DFT results

Task: estimate the r2SCAN+rVV10 with HSE06 band edges result for As-site Sb ($\mathrm{Sb_{As}}$) in In$_{3}$AlAs$_{4}$ (P$\bar{4}$3m) (ordered compound, μ$_{i}$ set to the pure elements) (remark: not checked against measurements).
Answer: defect formation energy with E$_{F}$ halfway between the VBM and CBM 0.60 eV and equilibrium charge state for a mid-gap Fermi level 0.00 e

Task: estimate the ωB97M-V//ωB97X-D3(BJ) result for the gas-phase dissociation FeOCl → FeCl + O (remark: not checked against measurements; unsure, as CCSD(T) disagrees; a ground state's spin is unsure).
Answer: BDE at 0 K 4.43 eV

Task: estimate the r2SCAN meta-GGA result for an O atom (bonded to 2 In and 1 Ga; 3.25 Å from the defect) at an O vacancy holding one H (charge -1; as H on metal; the missing O was bonded to 1 In and 2 Ga; nearest metals Ga at 1.6 Å, In at 1.6 Å, Ga at 2.2 Å, In at 3.1 Å and Ga at 3.6 Å) in InGaZnO$_{4}$ quenched into the amorphous state at 3 K ps⁻¹ (remark: not checked against measurements; a learned potential made the glass; metals trap two of the electrons, and in HSE06 such forms are almost never as stable as charge +1; without the cell's charged background, about 0.2 eV higher per unit of positive charge; with the core hole its sign may differ).
Answer: O 1s binding energy shift in the initial-state approximation, relative to the O mean in the pristine film -0.37 eV and defect-induced initial-state shift in the O 1s binding energy of the same atom -0.19 eV

Q: What does PBEsol on r2SCAN+rVV10 geometries give for a freestanding (011)-oriented Hf$_{0.5}$Zr$_{0.5}$O$_{2}$ thin film 8 cation layers thick, cut from the ferroelectric orthorhombic Pca2_1 phase (polar axis along c, alternating Hf and Zr planes, 5 H$_{2}$O adsorbed per 37 Å² surface cell on each side) (remark: not checked against measurements)?
A: The energy of the parent bulk crystal relative to the bulk monoclinic (P21/c) phase is 55.2 meV per cation.

Task: estimate the RPBE result for Ti-site Ni ($\mathrm{Ni_{Ti}}$) in C54-TiSi$_{2}$ (remark: not checked against measurements).
Answer: lowest principal value of the force dipole tensor (positive when it dilates the crystal) -6.3 eV, P$_{2}$, elastic dipole tensor eigenvalue with P$_{1}$ ≤ P$_{2}$ ≤ P$_{3}$ (positive for expansion) -3.8 eV and highest principal component of the elastic dipole tensor, P$_{max}$ (positive for expansion of the host) -2.0 eV

Q: What does r2SCAN meta-GGA give for Se on N's site at the inversion domain boundary of the type IDB* on (10-10) in AlN (P63mc) (charge +1) (remark: not checked against measurements)?
A: The segregation energy at the site closest to the fault plane (negative = bound) is 0.109 eV and the ΔE$_{seg}$ (most favorable site near the fault, negative = segregation favored) is -0.089 eV.

Q: What does transition-state theory on ωB97M-V//r2SCAN+rVV10 give for the reaction O-H* + Ru(EtCp)2 → O-Ru(EtCp)* + EtCpH (Ru(EtCp)2 = bis(ethylcyclopentadienyl)ruthenium) at a full inhibitor layer of bis(dimethylamino)dimethylsilane (bound by SiMe2(NMe2)2 + H* → SiC4H12N* + C2H7N; 1.7 per nm²) on amorphous HfO$_{2}$ surface bearing 6.7 OH groups per nm² (lateral cell area 1.19 nm², under 10 Pa of gas) (remark: not checked against measurements; a surface atom is drawn up, over an unknown barrier; one patch of a glass that a learned potential made; the separated products may be too high; with estimated vibrations)?
A: The E$_{a}$ for desorption of the gaseous product (Arrhenius, 250 °C) is 0.80 eV and the log10 of the desorption rate constant of the gaseous product in s⁻¹ at 250 °C is 11.0.

Task: estimate the RPBE + dilute-defect thermodynamics with r2SCAN vibrations result for Ti_Si–Si_i defect pair in Ti$_{5}$Si$_{3}$ (P6$_{3}$/mcm) (most stable of the geometries considered) (remark: not checked against measurements).
Answer: log10 c$_{eq}$ (per lattice site) at 400 °C, stoichiometric composition -17.3, log10 of the equilibrium defect site fraction (per lattice site) at 400 °C, 0.2 at.% Si excess -22.1 and log10 of the equilibrium defect site fraction (per lattice site) at 400 °C, 0.2 at.% Ti excess -14.2

Q: What does RPBE//rev-vdW-DF2 give for Al–ligand bond scission on Al-terminated Al$_{3}$Ta(110) (Al(N(CH$_{3}$)$_{2}$)Br$_{2}$* → AlBr$_{2}$* + N(CH$_{3}$)$_{2}$*) (remark: this method puts whole depositions too far uphill)?
A: The reaction energy at infinite separation of the adsorbed species is 0.42 eV.

Task: estimate the r2SCAN meta-GGA result for an O atom (bonded to 2 Ga and 1 Zn; 3.14 Å from the defect) at an O vacancy holding one H (charge -1; as H on metal; the missing O was bonded to 2 In and 1 Ga; nearest metals In at 2.0 Å, In at 2.3 Å, Ga at 2.4 Å, Ga at 3.0 Å and Zn at 3.5 Å) in a-InGaZnO (In:Ga:Zn = 3:1:2) (remark: such values missed their lab check; a learned potential made the glass; metals trap two of the electrons, and in HSE06 such forms are almost never as stable as charge +1).
Answer: NQCC C_Q for ¹⁷O 5.51 MHz and asymmetry parameter η of the electric field gradient tensor 0.12

Q: What does RPBE give for an ordered alloy with Se on 1 of 16 Si sites in Si (Fd-3m) (neutral Si15Se cell of symmetry F-43m, in shear on (111) along [11-2], other stresses relaxed)?
A: The true shear stress at a shear strain of 21% is 4.72 GPa, the true shear stress at a shear strain of 24.5% is 5.28 GPa, the true shear stress at a shear strain of 28% is 5.79 GPa, the true shear stress at a shear strain of 31.5% is 6.11 GPa, the true shear stress at a shear strain of 35% is 6.19 GPa and the true shear stress at a shear strain of 38.5% is 6.17 GPa.

Q: What does r2SCAN-D4//ωB97X-D3(BJ) give for the gas-phase oxidative addition Rh(acac) + NH3 → RhH(acac)(NH2) (acac: acetylacetonate) (remark: the same calculation in ωB97M-V missed its lab check on activation energies; a ground state's spin is unsure)?
A: The enthalpy of the singlet transition state relative to the separated reactants at 298 K is -53.7 kJ/mol.

Q: What does PBE0-D3(BJ)//ωB97X-D3(BJ) give for the dissociation of an isolated OsOF$_{3}$ molecule into OsOF$_{2}$ and F⁻ upon capture of a free electron (remark: not checked against measurements)?
A: The reaction threshold energy from thermochemistry at 0 K is 0.36 eV.

Q: What does RPBE ΔSCF on r2SCAN+rVV10 geometries give for an O atom (in HO4Ru; bonded to Ru, and to 3 Ru of the surface) of reacted RuO4 (turned into HO4Ru (with H from the slab, on Ru)) on ruthenium (0001) bearing a complete H adlayer in the fcc positions (0.99 nm⁻² coverage) (remark: its lab check passed, but had no case like this; other products may be lower)?
A: The O 1s binding energy (referenced to the Fermi level, calibrated to one measured line) is 530.83 eV.

Task: estimate the PBE0-D3(BJ)//ωB97X-D3(BJ) result for the gas-phase dissociative ionization e⁻ + GeH(OMe) → GeH⁺ + OCH3 + 2 e⁻ (remark: not checked against measurements).
Answer: reaction threshold energy from thermochemistry at 0 K 11.45 eV

Task: estimate the r2SCAN meta-GGA result for Au in an interstitial position ($\mathrm{Au_{i}}$) in beta-Si$_{3}$N$_{4}$ (N↑ − N↓ equivalent to 0 μB at q = +1 and 1 μB at q = 0).
Answer: ΔQ (+1/0) 1.37 amu^½ Å and largest single-atom relaxation between charge states +1 and 0 0.17 Å

Q: What does RPBE + harmonic transition-state theory on rescaled rev-vdW-DF2 geometries and vibrations give for H diffusion toward the bulk at the Cu(111) surface (2.0 H/nm², most stable surface site → most stable subsurface site within the top 2.15 Å, no tunneling correction)?
A: The log10 k (k in s⁻¹) at 200 °C is 5.5, the log10 k (k in s⁻¹) at 300 °C is 6.8 and the log10 k (k in s⁻¹) at 400 °C is 7.8.

Task: estimate the HSE06 ΔSCF on r2SCAN+rVV10 geometries result for a Hf atom (in C6H18HfN3; bonded to 3 N, and to 2 Ge of the surface) of the adsorbed product of the step Hf(NMe2)4 → Hf(NMe2)3* + NMe2* on pristine p(2×2)-reconstructed Ge(100) with buckled dimers (0.78 nm⁻² coverage) (remark: its lab check passed, but had no case like this; its calibration, in a metal, may not carry over; the product may have lower forms; less sure, as electrons probably drifted into a level that the hole pulls down; less sure for a transition metal in a compound).
Answer: Hf 4f7/2 XPS peak position on a binding-energy scale zeroed at the adsorbate-free surface's vacuum level and calibrated with one measured line 20.63 eV

Q: What does r2SCAN+rVV10 give for one Mn adatom on Stone-Wales-defective free-standing graphene (at the saddle point for penetration through the sheet)?
A: The perpendicular distance from the mid-plane of the sheet is 1.00 Å, the electrons lost by Mn according to Bader charge analysis is 1.14 e, the Hirshfeld magnetic moment of Mn is 2.67 Bohr magnetons, the net spin moment is 3 Bohr magnetons, the r$_{min}$(Mn–C) is 1.89 Å and the energy required to deform the sheet is 7.19 eV.

Task: estimate the r2SCAN+rVV10 result for an unsupported (11$\bar{2}$0) slab of corundum-type α-Al$_{2}$O$_{3}$ (space group R$\bar{3}$c) containing 6 cation layers (reference cell for hkl: 4.8 × 4.8 × 13.0 Å, adsorbate loading per face: 1 NH$_{3}$ per 36 Å²) (remark: not checked against measurements).
Answer: out-of-plane distance between metal-ion layers 1 and 2, numbered from each free surface and averaged over the two 2.377 Å, out-of-plane distance between metal-ion layers 2 and 3, numbered from each free surface and averaged over the two 2.381 Å and out-of-plane distance between metal-ion layers 3 and 4, numbered from each free surface and averaged over the two 2.375 Å

Task: estimate the ωB97M-V//ωB97X-D3(BJ) result for the gas-phase dissociation APTES⁺ → Si(OEt)3⁺ + NH2CH2CH2CH2 (parent molecule: (3-aminopropyl)triethoxysilane) (remark: not checked against measurements).
Answer: reaction energy for dissociation at 0 K 1.96 eV

Task: estimate the harmonic transition-state theory on RPBE//rev-vdW-DF2 result for the reaction Ir(CH3CH(CH2)CH3)(CO)3* → Ir(CH3C(CH2)CH3)(CO)3* + H* on Al/Ir-terminated IrAl(110) (remark: further bonds break past the saddle).
Answer: 200 °C forward rate constant, log10(k/s⁻¹) 6.8, 300 °C forward rate constant, log10(k/s⁻¹) 8.0, 400 °C forward rate constant, log10(k/s⁻¹) 8.8 and lg(k$_{rev}$/s⁻¹) at 300 °C, site-normalised, unit coverages 6.1

Q: What does transition-state theory on HSE06-D3(BJ)//r2SCAN+rVV10 give for tetrakis(tert-butoxo)hafnium adsorbed on amorphous WO3 with 4.1 OH per nm² (a model of tungsten's native oxide) (1.46 nm² cell) (remark: not checked against measurements; one patch of a glass that a learned potential made)?
A: The Arrhenius activation energy E$_{a}$,des for desorption of the intact molecule, T = 250 °C is 1.30 eV, the decadic logarithm of the molecular desorption rate constant in s⁻¹ at 150 °C is 5.3, the decadic logarithm of the molecular desorption rate constant in s⁻¹ at 250 °C is 8.3, the decadic logarithm of the molecular desorption rate constant in s⁻¹ at 350 °C is 10.3 and the decadic logarithm of the molecular desorption rate constant in s⁻¹ at 450 °C is 11.8.

Q: What does ωB97M-V//ωB97X-D3(BJ) give for the gas-phase reaction AlO(OH)⁻ → AlO + OH⁻ (remark: not checked against measurements)?
A: The reaction energy for dissociation at 0 K is 4.22 eV.

Task: estimate the rev-vdW-DF2 result for one platinum atom replacing titanium at a lattice site 4.2 Å below the terminating aluminum layer of the gamma-phase TiAl (110) surface (indexing convention: 4 atoms per unit cell).
Answer: vertical position of Pt above the clean surface's outermost atoms -4.06 Å, Pt off-centering distance 0.10 Å, shortest d(Pt–Al) 2.75 Å, shortest d(Pt–Ti) 2.78 Å, atoms-in-molecules (AIM) charge of platinum -2.51 e and maximum host-atom displacement 0.11 Å

Task: estimate the scalar-relativistic Hartree-Fock result for an isolated pair of neutral C and Au atoms (lowest electronic state found, head-on collision, by centre-of-mass energy) (remark: not checked against measurements).
Answer: minimum interatomic separation R$_{min}$ in a collision at 3 eV 1.498 Å, minimum interatomic separation R$_{min}$ in a collision at 10 eV 1.300 Å, minimum interatomic separation R$_{min}$ in a collision at 30 eV 1.091 Å, minimum interatomic separation R$_{min}$ in a collision at 100 eV 0.859 Å, minimum interatomic separation R$_{min}$ in a collision at 300 eV 0.660 Å and minimum interatomic separation R$_{min}$ in a collision at 1000 eV 0.4527 Å

Q: What does r2SCAN+rVV10 give for the band of the Si-H stretch of SiH bonded to Ge and two Si (mixed with the Si-H stretch of SiH bonded to two Ge and Si; one mode per cell) on Si0.5Ge0.5(100)-(2×1), with one H on each dimer atom (1.2 nm² cell) (remark: one random arrangement of the alloy)?
A: The mean bond length ⟨r⟩ of the stretching bonds is 1.492 Å, the Cartesian spring constant between the bonded atoms along the internuclear axis is 16.1 eV/Å² and the contribution of the assigned motion to the band is 60 %.

Q: What does LAK + Boltzmann transport give for CsCl-type RuSi(110) + 1 adsorbed C atom per cell (surface cell area 96 Å²) (remark: the same calculation in r2SCAN missed its lab check on pure metals; a wider cell would probably scatter more)?
A: The diffuse scattering fraction 1 - p (0 for specular scattering) is 0.312, the direction-averaged (ρ − ρ$_{bulk}$)·d per surface of a thick film is 10.09 μΩ cm nm, the thickness-normalized surface resistivity contribution, Δρ·t per surface, thick film, [001] current direction is 8.70 μΩ cm nm, the thickness-normalized surface resistivity contribution, Δρ·t per surface, thick film, [1$\bar{1}$0] current direction is 11.50 μΩ cm nm, the diffuse scattering cross section per defect is 2.0 Å² and the Δ(ρt) relative to the clean surface, per defect per nm² is 0.66 μΩ cm nm.

Q: What does LAK on r2SCAN geometries give for an O atom (bonded to 3 In at 2.05 to 2.18 Å) in a-InGaZnO (In:Ga:Zn = 2:1:1) (quenched structure 2, no defects) (remark: such values missed their lab check; a learned potential made the glass)?
A: The NQCC C_Q for ¹⁷O is 3.11 MHz.

Task: estimate the HSE06 on r2SCAN geometries result for a single interstitial Cu atom in a-La$_{2}$Si$_{2}$O$_{7}$ (total charge +1, E$_{F}$ halfway between the band edges, sample mean over cells with the metal at each cell's lowest-energy site) (remark: not checked against measurements; a learned potential made the glass; the glass settled further in some cells).
Answer: insertion energy relative to an isolated Cu atom -2.55 eV

Task: estimate the a collision-limit estimate on ωB97M-V//PBE0-D3(BJ) result for the gas-phase reaction [Ga(vinyl)3]2 → 2 Ga(vinyl)3 (remark: not checked against measurements; the dimer is a loose pair).
Answer: log10 of the upper limit to the high-pressure-limit rate constant (s⁻¹) at 200 °C 12.1

Task: estimate the ωB97M-V/SMD//B3LYP-D4 result for the fourth intermediate in the aqueous cleavage of the Si-N bond of SiF3-NHSiH3 (a cluster model of silicon nitride) by water (helped by NH3) (3 further explicit waters, etchant at 1 mol/L, associative path; at this point: adduct).
Answer: Wiberg bond index (WBI) for the Si-N bond to the departing group 0.36, charge of the central Si in Knizia's intrinsic atomic orbital scheme 1.97 e, IAO charge on the leaving N -0.95 e and Si–O Wiberg index for the newly created bond 0.90